{"compound": "electron-induced heterolytic dissociation AlCl₃(OH₂) → AlCl₃⁻ + H₂O⁺ in the gas phase", "method": "r2SCAN-D4//ωB97X-D3(BJ)", "remark": "not checked against measurements", "reaction threshold energy from thermochemistry at 0 K [eV]": 12.03}
{"compound": "dissociation of gaseous Co(CO)₂(NO) into Co(CO)₂ and NO", "method": "r2SCAN-D4//ωB97X-D3(BJ)", "remark": "not checked against measurements; the double hybrid and the other functionals disagree", "bond cleavage energy at 0 K [eV]": 2.44}
{"compound": "tetragonal MgF₂", "system": "substitutional silicon impurity at the fluorine site", "method": "DD-RSH-CAM", "remark": "a charge may not be stable; the host's gap may be too wide", "(2+/3+) thermodynamic transition level above the valence band edge [eV]": 8.91, "(2+/3+) thermodynamic transition level below the conduction band edge [eV]": 5.29, "(1+/2+) thermodynamic transition level above the valence band edge [eV]": 9.12, "(1+/2+) thermodynamic transition level below the conduction band edge [eV]": 5.09}
{"compound": "the gas-phase dissociative ionization e⁻ + AlH2(NEtMe2) → AlH(NEtMe2) + H⁺ + 2 e⁻", "method": "PBE0-D3(BJ)//ωB97X-D3(BJ)", "remark": "not checked against measurements", "reaction threshold energy from thermochemistry at 0 K [eV]": 16.16}
{"compound": "the gas-phase reaction SnMe2(NMe2)2 → SnMe(NMe2)2 + Me", "method": "a collision-limit estimate on r2SCAN-D4//PBE0-D3(BJ)", "remark": "not checked against measurements", "log10 k∞ (s⁻¹), upper bound, 200 °C": -6.8, "log10 k∞ (s⁻¹), upper bound, 300 °C": -2.4, "log10 k∞ (s⁻¹), upper bound, 400 °C": 0.7}
{"compound": "amorphous InGaZnO4 (cooled at 270 K/ps)", "system": "O atom (of a hydroxyl; neighbours Zn at 2.09 Å (which has 4 O), In at 2.18 Å (5 O), In at 2.23 Å (5 O); H at 1.027 Å; 1.03 Å from the defect) at interstitial H (charge +1; as a hydroxyl; nearest metals In at 2.4 Å, In at 2.6 Å, Zn at 2.8 Å, Zn at 2.8 Å and Ga at 2.8 Å)", "method": "r2SCAN", "remark": "such values missed their lab check; a learned potential made the glass; the sign means little, as η is near 1", "C_Q(¹⁷O) [MHz]": 3.33, "ηQ": 0.84}
{"compound": "free-standing (100) slab of polar orthorhombic (Pca21) HfO₂ with 12 cation layers", "system": "polar axis ∥ c, adsorbate-free", "method": "r2SCAN on r2SCAN+rVV10 geometries", "remark": "not checked against measurements", "surface energy per unit area (mean of both faces) [J/m^2]": 1.7, "energy with respect to the bulk monoclinic (P21/c) phase [meV per cation]": 285.9, "total energy of the corresponding bulk phase relative to the bulk m-phase (P21/c) [meV per cation]": 61.7, "abs. face-to-face vacuum-level offset [eV]": 0.00}
{"compound": "H-covered GaN(000-1)", "system": "reaction GaCH3(g) + H* → GaH(CH3)* (insertion in a surface bond) at a surface N atom, H on three top atoms in four, 1.05 nm² cell", "method": "transition-state theory on r2SCAN+rVV10", "remark": "not checked against measurements", "log10 of the gas-surface reaction rate in s⁻¹ per free site at a reactant gas pressure of 1 Torr and 700 °C": 3.7, "log10 of the gas-surface reaction rate in s⁻¹ per free site at a reactant gas pressure of 1 Torr and 900 °C": 3.5, "log10 of the gas-surface reaction rate in s⁻¹ per free site at a reactant gas pressure of 1 Torr and 1100 °C": 3.4, "log10 of the rate constant in s⁻¹ from the adsorbed state at 700 °C": 8.0, "log10 of the rate constant in s⁻¹ from the adsorbed state at 900 °C": 8.9, "log10 of the rate constant in s⁻¹ from the adsorbed state at 1100 °C": 9.5}
{"compound": "clean Ru(0001)", "system": "reaction HfCpCl3 → C5H4Cl3Hf* + H* (by C-H scission; HfCpCl3 = trichloro(cyclopentadienyl)hafnium) at a full inhibitor layer of bis(dimethylamino)dimethylsilane (bound by SiMe2(NMe2)2 → SiC6H17N2* + ½ H2; 1.9 per nm²), supercell area 1.57 nm², p_gas = 10 Pa", "method": "transition-state theory on optB88-vdW//r2SCAN+rVV10", "remark": "not checked against measurements; the inhibitors move aside, over an unknown barrier; with estimated vibrations", "Arrhenius activation energy of the reaction from the adsorbed state at 250 °C [eV]": 1.37, "log10 of the first-order rate constant for reaction of the adsorbed species, in s⁻¹, at 250 °C": -1.2, "log10(k_−1/s⁻¹) for the reverse step at 250 °C": -0.3, "log10 of the reaction probability per impingement at T = 250 °C": -12.9}
{"compound": "step NH₂* + O* → NH* + OH* on NiSi₂(111) with Si termination", "method": "harmonic transition-state theory on RPBE//rev-vdW-DF2", "log₁₀(k1/s⁻¹), forward step, per site with θ = 1 for each adsorbed reactant, T = 200 °C": 7.2, "log₁₀(k1/s⁻¹), forward step, per site with θ = 1 for each adsorbed reactant, T = 300 °C": 7.9, "log₁₀(k1/s⁻¹), forward step, per site with θ = 1 for each adsorbed reactant, T = 400 °C": 8.3, "log10 of the backward rate constant in site⁻¹ s⁻¹ at 300 °C and unit coverages": 11.0}
{"compound": "cubic Cu₃Au", "space_group": "Pm3̄m", "system": "antiphase domain boundary on (111), fault vector 1/2[11̄0]", "method": "r2SCAN", "remark": "rough", "excess volume per unit fault area, ΔV/A [Å]": 0.03}
{"compound": "In₂O₃ (space group Ia-3) with 6.25% of the In atoms replaced by Nb (1.9×10²¹ cm⁻³)", "system": "uncharged dopants in a regular array, each next to 6 oxygen atoms, r2SCAN lattice as before doping, point symmetry 2 at the dopant, SOC ignored", "method": "HSE06 on r2SCAN geometries", "remark": "not checked against measurements; another form is close in energy, and other methods may prefer it", "Nb character of the CBM [%]": 1.3, "Ec(minority spin) − Ec(majority spin) [eV]": -0.121}
{"compound": "aqueous reaction between H₂O₂ and the [B(OH)₄]⁻ anion yielding H₂O and [B(OH)₃(OOH)]⁻", "system": "purely implicit solvation in pure water, undissociated molecules at 1 M", "method": "PBE0-D3(BJ)/SMD//B3LYP-D4", "remark": "checked against only a few measurements", "free-energy change ΔG from reactants to products at 25 °C [kJ mol⁻¹]": -12.1}
{"compound": "perovskite SrTiO3 with 1 Zn for Sr in 4 formula units", "system": "stress-free, space group Pm", "method": "r2SCAN+rVV10", "remark": "not checked against measurements", "effective number of neighbours coordinating strontium": 9.3, "maximum atomic displacement of Sr relative to its ideal position [Å]": 0.30, "average bond length dav of Ti [Å]": 1.930, "min. Ti bond length [Å]": 1.791, "effective number of neighbours coordinating titanium": 5.2, "maximum atomic displacement of Ti relative to its ideal position [Å]": 0.27}
{"compound": "the reaction HCl* + O* → OH* + Cl* on Si-terminated MnP-type RhSi(011) (axes b < a < c)", "method": "r2SCAN+rVV10//rev-vdW-DF2", "remark": "the same calculation in rev-vdW-DF2 missed its lab check", "E_act vs. separately adsorbed reactants [eV]": 0.03}
{"compound": "amorphous oxide of Ga and Zn in the atomic ratio 1:5", "system": "Zn atom (neighbours O at 1.89, 1.93 and 1.99 Å; H at 1.81 Å; nearest metal Zn at 3.01 Å; 1.76 Å from the defect) at an O vacancy holding one H (charge -1; as H on metal; the missing O was bonded to 4 Zn; nearest metals Zn at 1.8 Å, Zn at 1.8 Å, Zn at 2.2 Å, Zn at 2.7 Å and Zn at 3.3 Å)", "method": "LAK ΔSCF on r2SCAN geometries", "remark": "not checked against measurements; a learned potential made the glass; metals trap two of the electrons, and in HSE06 such forms are almost never as stable as charge +1; without the cell's charged background, about 0.2 eV higher per unit of positive charge", "zinc 2p core-level binding energy minus its mean value in the film without defects [eV]": 0.31}